crystal & space group & functional & result \\
\hline
monoclinic TaNaSiO$_5$ & #15 & r²SCAN & shortest Si–O bond length 1.63 angstrom; shortest Ta–O bond length 1.94 angstrom; shortest Na–O bond length 2.24 angstrom \\
cubic ZnPtMg$_4$ & #216 & r²SCAN & shortest Mg–Pt bond length 2.63 angstrom; smallest zinc–zinc separation d$_{min}$ 2.77 angstrom; shortest Mg–Zn bond length 2.79 angstrom \\
orthorhombic AlGa$_2$Hf$_2$ & #43 & r²SCAN & shortest Ga–Al bond length 2.53 angstrom; shortest Hf–Ga bond length 2.80 angstrom \\
monoclinic UCe$_5$N$_6$ & #12 & r²SCAN & shortest U–N bond length 2.32 angstrom; shortest Ce–N bond length 2.53 angstrom \\
tetragonal K$_{3}$ZnNi$_{2}$F$_{9}$ & P4/mmm, No. 123 & r2SCAN+U & shortest Ni–F bond length 2.00 angstrom; shortest Zn–F bond length 2.01 angstrom; shortest K–F bond length 2.84 angstrom \\
rhombohedral Mn$_3$MgI$_8$ & #166 & r2SCAN+U+rVV10 & shortest Mg–I bond length 2.92 angstrom; shortest Mn–I bond length 2.92 angstrom \\
monoclinic Pd$_8$Sb$_2$As & #12 & r²SCAN & shortest Pd–As bond length 2.49 angstrom; shortest Pd–Sb bond length 2.62 angstrom \\
KMn2PdBr8 & P-1 & r2SCAN+U+rVV10 & shortest Mn–Br bond length 2.44 angstrom; shortest Pd–Br bond length 2.48 angstrom; shortest K–Br bond length 3.52 angstrom \\
orthorhombic NiCaGe$_2$ & #71 & r²SCAN & shortest Ni–Ge bond length 2.38 angstrom; shortest Ca–Ge bond length 2.92 angstrom \\
cubic Cu$_6$MgY$_{12}$ & #204 & r²SCAN & smallest copper–copper separation d$_{min}$ 2.42 angstrom; shortest Y–Cu bond length 2.74 angstrom; shortest Y–Mg bond length 3.51 angstrom \\
triclinic GaKBr$_6$ & #1 & r2SCAN+rVV10 & shortest Ga–Br bond length 2.31 angstrom; smallest bromine–bromine separation d$_{min}$ 2.39 angstrom; shortest K–Br bond length 3.28 angstrom \\
triclinic C$_{12}$H$_{13}$Br$_2$N$_3$Pd & #2 & r2SCAN+rVV10 & shortest H–C bond length 1.08 angstrom; smallest carbon–carbon separation d$_{min}$ 1.33 angstrom; shortest N–C bond length 1.34 angstrom; shortest Pd–C bond length 1.98 angstrom; shortest Pd–Br bond length 2.44 angstrom \\
tetragonal La$_5$SbSe$_4$ & #139 & r2SCAN+rVV10 & shortest La–Se bond length 3.02 angstrom; shortest La–Sb bond length 3.09 angstrom \\
orthorhombic InNi$_2$Dy$_2$ & #65 & r²SCAN & smallest nickel–nickel separation d$_{min}$ 2.40 angstrom; shortest Dy–Ni bond length 2.80 angstrom; shortest Ni–In bond length 2.84 angstrom \\
tetragonal SnGa$_4$Pt$_3$La$_2$ & #115 & r²SCAN & shortest Pt–Ga bond length 2.45 angstrom; shortest Ga–Sn bond length 2.70 angstrom; shortest La–Ga bond length 3.32 angstrom \\
orthorhombic GaNa$_3$P$_2$ & #72 & r²SCAN & shortest Ga–P bond length 2.43 angstrom; shortest Na–P bond length 2.85 angstrom \\